DFT results

crystal, space group, system, theory, "near-Fermi-level density of states (DOS, window half-width ≈ 0.2 eV) [states/eV per atom]", Voigt–Reuss–Hill shear modulus [GPa], Young's modulus (Voigt–Reuss–Hill average) [GPa], C11 [GPa], C12 [GPa], C13 [GPa]
NbCaO2S, P4/mmm, using the SrNbO2S cell parameters, PBE, 0.269, 52.58, 136.4, 271.2, 75.58, 37.51